We ran r²SCAN with semicore states on an O atom (bonded to 1 In and 2 Ga at 1.83 to 2.18 Å) in amorphous oxide with a metal composition of In:Ga:Zn = 2:1:2 (quenched structure 5, no defects) (remark: such values missed their lab check; a learned potential made the glass) and found that its quadrupole coupling C_Q of ¹⁷O is 5.05 MHz. We ran HSE06 on r²SCAN geometries on an O atom (bonded to 3 Ga; 3.91 Å from the defect) at interstitial H (charge -1; as H on metal; nearest metals Ga at 1.5 Å, In at 2.5 Å, Ga at 2.8 Å, Ga at 2.9 Å and Ga at 3.2 Å) in amorphous In-Ga-O with In:Ga = 1:5 (remark: such values missed their lab check; a learned potential made the glass; usually not the lowest form at this charge) and found that its quadrupole coupling C_Q of ¹⁷O is 6.71 MHz. We ran LAK on r²SCAN geometries on an O atom (bonded to 1 Ga and 2 Zn; 2.75 Å from the defect) at an O vacancy (charge 0; the missing O was bonded to 2 Ga and 1 Zn; nearest metals Ga at 1.2 Å, Ga at 1.7 Å, Zn at 2.7 Å, Ga at 3.1 Å and Zn at 3.3 Å) in amorphous Ga-Zn-O with Ga:Zn = 1:1 (remark: such values missed their lab check; a learned potential made the glass; the sign means little, as η is near 1) and found that its quadrupole coupling C_Q of ¹⁷O is -3.28 MHz. When an O atom (bonded to 4 In; 3.37 Å from the defect) at interstitial H (charge -1; as a hydroxyl; nearest metals Zn at 2.2 Å, In at 2.3 Å, In at 2.6 Å, In at 2.8 Å and In at 3.4 Å) in amorphous In-Zn oxide (In:Zn = 5:1) is calculated with r²SCAN (remark: such values missed their lab check; a learned potential made the glass; it may ionize in a larger cell; metals trap two of the electrons, and in HSE06 such forms are almost never as stable as charge +1), the quadrupole coupling C_Q of ¹⁷O is -2.99 MHz and the field-gradient asymmetry η is 0.71. When an O atom (bonded to 1 Ga and 3 Zn; to 1 Ga and 2 Zn without the defect; 2.61 Å from the defect) at an O vacancy (charge +2; the missing O was bonded to 1 In and 3 Zn; nearest metals Zn at 2.2 Å, Zn at 2.2 Å, Zn at 2.3 Å, In at 2.4 Å and Zn at 3.0 Å) in amorphous oxide with a metal composition of In:Ga:Zn = 1:3:6 is calculated with HSE06 on r²SCAN geometries (remark: such values missed their lab check; a learned potential made the glass; includes a lasting rearrangement of the glass; the sign means little, as η is near 1), the quadrupole coupling C_Q of ¹⁷O is -3.99 MHz. We ran HSE06 on r²SCAN geometries on an O atom (bonded to 3 In and 1 Ga; 3.03 Å from the defect) at an O vacancy (charge 0; the missing O was bonded to 4 In; nearest metals In at 1.7 Å, In at 2.3 Å, In at 2.6 Å, In at 2.7 Å and Ga at 2.9 Å) in amorphous In-Ga-O with In:Ga = 3:1 (remark: such values missed their lab check; a learned potential made the glass; it may ionize in a larger cell) and found that its quadrupole coupling C_Q of ¹⁷O is 1.88 MHz. We ran r²SCAN on an O atom (bonded to 3 In and 1 Ga; 3.97 Å from the defect) at an O vacancy (charge +2; the missing O was bonded to 4 In; nearest metals In at 2.2 Å, In at 2.4 Å, In at 2.6 Å, In at 2.7 Å and In at 3.5 Å) in amorphous In-Ga oxide (In:Ga = 2:1) (remark: such values missed their lab check; a learned potential made the glass) and found that its quadrupole coupling C_Q of ¹⁷O is -1.20 MHz and its field-gradient asymmetry η is 0.42. When an O atom (bonded to 2 In and 2 Ga at 1.87 to 2.47 Å) in amorphous oxide with a metal composition of In:Ga:Zn = 2:3:1 (quenched structure 8, no defects) is calculated with r²SCAN with semicore states (remark: such values missed their lab check; a learned potential made the glass), the quadrupole coupling C_Q of ¹⁷O is -3.81 MHz. When an O atom (bonded to 1 In, 2 Ga and 1 Zn; to 1 In and 2 Ga without the defect; 3.61 Å from the defect) at interstitial H (charge +1; as a hydroxyl; nearest metals Zn at 2.4 Å, Ga at 2.4 Å, In at 2.4 Å, Zn at 2.6 Å and In at 2.7 Å) in amorphous In-Ga-Zn oxide (In:Ga:Zn = 2:1:3) is calculated with LAK on r²SCAN geometries (remark: such values missed their lab check; a learned potential made the glass; includes a lasting rearrangement of the glass; the sign means little, as η is near 1), the quadrupole coupling C_Q of ¹⁷O is -2.19 MHz. When an O atom (bonded to 2 In and 2 Zn at 1.97 to 2.33 Å) in amorphous oxide with a metal composition of In:Ga:Zn = 5:1:6 (quenched structure 5, no defects) is calculated with r²SCAN with semicore states (remark: such values missed their lab check; a learned potential made the glass; the sign means little, as η is near 1), the quadrupole coupling C_Q of ¹⁷O is -2.94 MHz. When an O atom (bonded to 2 Ga and 1 Zn; 2.80 Å from the defect) at an O vacancy with one H 3.9 Å away (charge -1; as H on metal; the missing O was bonded to 2 Ga and 1 Zn; the metals nearest to the vacant site are Ga at 1.3 Å, Ga at 2.1 Å, In at 2.1 Å, Ga at 3.3 Å and Ga at 3.4 Å) in amorphous oxide with a metal composition of In:Ga:Zn = 1:2:1 is calculated with LAK on r²SCAN geometries (remark: such values missed their lab check; a learned potential made the glass; metals trap two of the electrons, and in HSE06 such forms are almost never as stable as charge +1), the quadrupole coupling C_Q of ¹⁷O is 5.35 MHz. When an O atom (bonded to 3 In and 1 Zn; 3.75 Å from the defect) at interstitial H (charge -1; as H on metal; nearest metals Zn at 1.9 Å, In at 1.9 Å, In at 2.1 Å, In at 3.1 Å and In at 3.2 Å) in amorphous oxide with a metal composition of In:Ga:Zn = 3:1:1 is calculated with r²SCAN (remark: such values missed their lab check; a learned potential made the glass; usually not the lowest form at this charge; includes a lasting rearrangement of the glass), the quadrupole coupling C_Q of ¹⁷O is 2.48 MHz and the field-gradient asymmetry η is 0.81. When an O atom (bonded to 2 Ga and 1 Zn; 3.61 Å from the defect) at an O vacancy holding one H (charge +1; as H on metal; the missing O was bonded to 1 Ga and 3 Zn; nearest metals Ga at 1.8 Å, Zn at 2.3 Å, Zn at 2.4 Å, Zn at 2.5 Å and Zn at 3.6 Å) in amorphous Ga-Zn oxide (Ga:Zn = 1:2) is calculated with r²SCAN (remark: such values missed their lab check; a learned potential made the glass), the quadrupole coupling C_Q of ¹⁷O is 4.59 MHz and the field-gradient asymmetry η is 0.83. We ran r²SCAN on an O atom (bonded to 2 In and 1 Ga; 3.34 Å from the defect) at an O vacancy with one H 3.7 Å away (charge -1; as H on metal; the missing O was bonded to 1 In and 2 Ga; the metals nearest to the vacant site are In at 1.5 Å, In at 2.0 Å, In at 2.4 Å, In at 3.3 Å and Ga at 3.3 Å) in amorphous In-Ga-O with In:Ga = 1:1 (remark: such values missed their lab check; a learned potential made the glass; it may ionize in a larger cell; metals trap two of the electrons, and in HSE06 such forms are almost never as stable as charge +1) and found that its quadrupole coupling C_Q of ¹⁷O is 5.08 MHz and its field-gradient asymmetry η is 0.28. When an O atom (bonded to 2 In, 1 Ga and 1 Zn; 2.60 Å from the defect) at an O vacancy holding one H (charge -1; as H on metal; the missing O was bonded to 3 In and 1 Zn; nearest metals In at 1.6 Å, In at 2.0 Å, Zn at 2.1 Å, In at 2.7 Å and In at 3.4 Å) in amorphous oxide with a metal composition of In:Ga:Zn = 5:1:3 is calculated with HSE06 on r²SCAN geometries (remark: such values missed their lab check; a learned potential made the glass; it may ionize in a larger cell; metals trap two of the electrons, and in HSE06 such forms are almost never as stable as charge +1), the quadrupole coupling C_Q of ¹⁷O is -2.42 MHz. We ran LAK on r²SCAN geometries on an O atom (of a hydroxyl; neighbours Ga at 1.91 Å (which has 5 O), Zn at 1.91 Å (4 O); H at 0.977 Å; 0.98 Å from the defect) at interstitial H (charge -1; as a hydroxyl; nearest metals Ga at 2.3 Å, Zn at 2.4 Å, Ga at 2.6 Å, Ga at 3.1 Å and Zn at 3.2 Å) in amorphous Ga-Zn-O with Ga:Zn = 5:1 (remark: such values missed their lab check; a learned potential made the glass; metals trap two of the electrons) and found that its quadrupole coupling C_Q of ¹⁷O is 7.73 MHz and its field-gradient asymmetry η is 0.43. We ran r²SCAN on an O atom (bonded to 1 In and 3 Zn; 2.22 Å from the defect) at an O vacancy with one H 2.4 Å away (charge -1; as H on metal; the missing O was bonded to 1 In and 3 Zn; the metals nearest to the vacant site are In at 1.7 Å, Zn at 1.8 Å, Zn at 2.0 Å, Zn at 2.3 Å and In at 3.3 Å) in amorphous In-Zn-O with In:Zn = 1:3 (remark: such values missed their lab check; a learned potential made the glass; it may ionize in a larger cell; metals trap two of the electrons, and in HSE06 such forms are almost never as stable as charge +1) and found that its quadrupole coupling C_Q of ¹⁷O is -1.64 MHz and its field-gradient asymmetry η is 0.88. When an O atom (bonded to 2 In and 2 Zn; 2.79 Å from the defect) at interstitial H (charge -1; as a hydroxyl; nearest metals Zn at 2.4 Å, In at 2.6 Å, In at 2.7 Å, Zn at 2.8 Å and In at 2.9 Å) in amorphous In-Zn oxide (In:Zn = 2:1) is calculated with LAK on r²SCAN geometries (remark: such values missed their lab check; a learned potential made the glass; it may ionize in a larger cell; metals trap two of the electrons, and in HSE06 such forms are almost never as stable as charge +1; includes a lasting rearrangement of the glass), the quadrupole coupling C_Q of ¹⁷O is 3.42 MHz. We ran r²SCAN with semicore states on an O atom (bonded to 1 In and 3 Zn at 1.91 to 2.22 Å) in amorphous In-Zn oxide (In:Zn = 1:2) (defect-free, quenched sample 5) (remark: such values missed their lab check; a learned potential made the glass) and found that its quadrupole coupling C_Q of ¹⁷O is 2.09 MHz. We ran r²SCAN with semicore states on an O atom (bonded to 2 Ga and 1 Zn at 1.87 to 2.00 Å) in amorphous Ga-Zn-O with Ga:Zn = 2:1 (quenched structure 5, no defects) (remark: such values missed their lab check; a learned potential made the glass) and found that its quadrupole coupling C_Q of ¹⁷O is 2.81 MHz. When an O atom (bonded to 4 Zn at 1.93 to 2.06 Å) in amorphous oxide with a metal composition of In:Ga:Zn = 1:1:2 (quenched structure 8, no defects) is calculated with LAK on r²SCAN geometries (remark: such values missed their lab check; a learned potential made the glass), the quadrupole coupling C_Q of ¹⁷O is -2.53 MHz. We ran LAK on r²SCAN geometries on an O atom (bonded to 3 Ga; 3.37 Å from the defect) at interstitial H (charge -1; as a hydroxyl; nearest metals Ga at 2.5 Å, Ga at 2.5 Å, Ga at 2.8 Å, Ga at 2.9 Å and Ga at 3.1 Å) in amorphous Ga₂O₃ (remark: such values missed their lab check; a learned potential made the glass; metals trap two of the electrons) and found that its quadrupole coupling C_Q of ¹⁷O is 4.54 MHz. When an O atom (bonded to 2 In and 2 Zn; 2.58 Å from the defect) at an O vacancy with one H 2.6 Å away (charge -1; as H on metal; the missing O was bonded to 1 In, 1 Ga and 2 Zn; the metals nearest to the vacant site are Ga at 1.6 Å, In at 1.7 Å, Zn at 2.2 Å, Zn at 2.3 Å and Zn at 3.6 Å) in amorphous oxide with a metal composition of In:Ga:Zn = 2:1:1 is calculated with r²SCAN (remark: such values missed their lab check; a learned potential made the glass; metals trap two of the electrons, and in HSE06 such forms are almost never as stable as charge +1), the quadrupole coupling C_Q of ¹⁷O is -2.47 MHz and the field-gradient asymmetry η is 0.47. When an O atom (bonded to 2 Ga and 2 Zn; to 2 Ga and 1 Zn without the defect; 3.94 Å from the defect) at an O vacancy with one H 2.8 Å away (charge -1; as H on metal; the missing O was bonded to 1 Ga and 2 Zn; the metals nearest to the vacant site are Zn at 1.5 Å, Ga at 1.6 Å, Zn at 1.9 Å, Zn at 3.2 Å and Zn at 3.5 Å) in amorphous Ga-Zn-O with Ga:Zn = 1:5 is calculated with HSE06 on r²SCAN geometries (remark: such values missed their lab check; a learned potential made the glass; metals trap two of the electrons, and in HSE06 such forms are almost never as stable as charge +1), the quadrupole coupling C_Q of ¹⁷O is 3.27 MHz.